At the PBEsol on HSE06 geometries level, a defect pair of Si substituting for Hf and C substituting for O in hafnium oxide (HfO2) (space group Pca2_1, no. 29) (charge +1, spin 1/2, on the O site with 4 Hf at a mean 2.18 Å, about C1 symmetry, nucleus: Hf with 7 O at 2.01 to 2.36 Å, 3.23 Å from the atom with the most spin) (remark: the electron may be partly the host's own) shows a spin density integrated over the atom's Voronoi cell of 0.011 electrons.